Simulation summary

- HfZrC2 [No. 123], ε_[100] = -1.5%, uniaxial: DFT (LDA) lowest optical-branch frequency at the BZ center (negative for an imaginary mode) 188.0 cm-1
- SrTiO3 [No. 99]: DFT (r2SCAN) lowest optical-branch frequency at the BZ center (negative for an imaginary mode) -72.41 cm-1, mean high-frequency relative permittivity 5.601, long-wavelength index of refraction (isotropic average) 2.367, double refraction (n_e − n_o) -0.013 [observed: SrTiO3 (Pm-3m): refractive index 2.49 (average index, visible); SrTiO3 (perovskite, Pm-3m): electronic permittivity 5.2; SrTiO3 (phase not stated): size of the birefringence 0.001 (single crystal, 99% 18O-substituted, ferroelectric, approximate low-temperature maximum, zero field, rotating analyzer)]
- CsICl2 [No. 166]: PBE+D3 lowest optical-branch frequency at the BZ center (negative for an imaginary mode) 49.55 cm-1
- CoAl3 [No. 166]: EAM (force field) (remark: doubtful: it relaxed to a cell whose proportions differ from the given one's by over 8%) lowest optical-branch frequency at the BZ center (negative for an imaginary mode) 98.16 cm-1
- InB2AsBi2 [No. 8]: PET-OMAD-S (machine-learned potential) lowest optical-branch frequency at the BZ center (negative for an imaginary mode) 20.53 cm-1
- LaYNb2O8 [No. 5]: MACE-MPA-0 (machine-learned potential) lowest optical-branch frequency at the BZ center (negative for an imaginary mode) 111.2 cm-1
- tetragonal LaC2, +1.6% uniaxial deformation along [001], cell otherwise fixed: MACE-MPA-0 (machine-learned potential) lowest optical-branch frequency at the BZ center (negative for an imaginary mode) 255.8 cm-1
- Te-I, (0001)-plane biaxial strain: +2%: PBE+D4 lowest optical-branch frequency at the BZ center (negative for an imaginary mode) 83.81 cm-1
- Ta2NbC3 [P3]: SevenNet-l3i5 (machine-learned potential) lowest optical-branch frequency at the BZ center (negative for an imaginary mode) 94.91 cm-1
- GeSi3 [No. 156], ε_[0001] = +1.6%, uniaxial: DFT (r2SCAN) lowest optical-branch frequency at the BZ center (negative for an imaginary mode) 98.68 cm-1
- Sr2NbSnO6 [P4/mmm]: PW91 lowest optical-branch frequency at the BZ center (negative for an imaginary mode) -116.9 cm-1
- CSi2N4 [P21/m], +2% uniaxial strain along [010], other dimensions held: GFN1-xTB (tight binding) lowest optical-branch frequency at the BZ center (negative for an imaginary mode) 153.4 cm-1